Calculated properties

Crystal & Space group & Functional & Remark & Result \\
\hline
Ba$_{3}$H$_{2}$As$_{4}$O$_{14}$ & C2/c & r²SCAN shifted to the HSE06 gap & - & lowest photon energy with direct absorption coefficient α$_{dir}$ ≥ 1 μm⁻¹ 6.07 eV; calculated blueshift of the absorption onset from the bandgap 0.42 eV; lowest photon energy with direct absorption coefficient α$_{dir}$ ≥ 10 μm⁻¹ 6.66 eV; coefficient of direct absorption for 589 nm light 0.00 per μm; ideal PCE at 0.5 μm absorber thickness (direct transitions only) 0.0 % \\
K3Sm(BO3)2 & Pnma & r²SCAN shifted to the HSE06 gap & 4f levels left out & lowest photon energy with direct absorption coefficient α$_{dir}$ ≥ 1 μm⁻¹ 6.29 eV; calculated blueshift of the absorption onset from the bandgap 1.14 eV; lowest photon energy with direct absorption coefficient α$_{dir}$ ≥ 10 μm⁻¹ 7.03 eV; coefficient of direct absorption for 589 nm light 0.00 per μm; ideal PCE at 0.5 μm absorber thickness (direct transitions only) 0.0 % \\
Si$_{19}$Te$_{8}$ & R3c & r²SCAN & - & average volume per atom 21.7 A^3/atom \\
usovite-type Ba$_{2}$CaCoFe$_{2}$F$_{14}$ & - & r²SCAN+U & - & spontaneous magnetization 0.30 T \\
PrNi4B & P6/mmm & r²SCAN & - & Pr 5d partial density of states at the Fermi level per eV per Pr atom 0.35; Ni 3d partial density of states at the Fermi level per eV per Ni atom 0.34; B 2p partial density of states at the Fermi level per eV per B atom 0.20 \\
C$_{10}$H$_{10}$FeN$_{12}$O$_{2}$ & P2$_{1}$/c & HSE & - & calculated direct band gap 2.63 eV; calculated band gap in the presence of spin-orbit coupling 2.62 eV \\
La$_{2}$RhPdP$_{2}$O$_{2}$ & P$\bar{4}$m2 & r²SCAN & - & bulk modulus K 101 GPa \\
Tl$_{4}$SBrF & P2$_{1}$/m & r²SCAN+rVV10 & - & calculated direct band gap 1.72 eV; calculated band gap in the presence of spin-orbit coupling 1.23 eV \\